Computed values

methylated a-SiO2 slab modeling SiOCH, bearing 2.8 Si-CH3 groups and 1.4 OH groups per nm², reaction O-H* + BuCCH → O-(BuCCH·H)* (BuCCH = 1-hexyne), 1.45 nm² slab cell, gas phase at 10 Pa by transition-state theory on r2SCAN+rVV10 (remark: this method missed its lab check on sticking probabilities; one patch of a glass that a learned potential made; the slab may have a lower form) -> Arrhenius activation energy of the reaction from the adsorbed state at 250 °C 1.91 eV, log10 of the pre-exponential factor for the reaction from the adsorbed state in s⁻¹ at 250 °C 12.0, decadic logarithm of the rate coefficient in s⁻¹ for reaction out of the adsorbed state at 250 °C -6.4, log k_b (base 10, backward reaction, s⁻¹) at 250 °C -14.2, log10 of the reaction probability per surface collision at 250 °C -17.2